First-principles data

Crystal, Symmetry, System, Theory, Remark, Result
ordered Ta0.5Nb0.5C, C2/m, uniaxial strain ∥ [001]: -0.8%, PET-OMat-S (machine-learned potential), -, atomic volume 11 Å³ per atom
Hf-V-Ni compound HfVNi2, P4/mmm, -, DFT (PBE), doubtful: it includes the strain energy of another functional's geometry, enthalpy of formation -0.2 eV/atom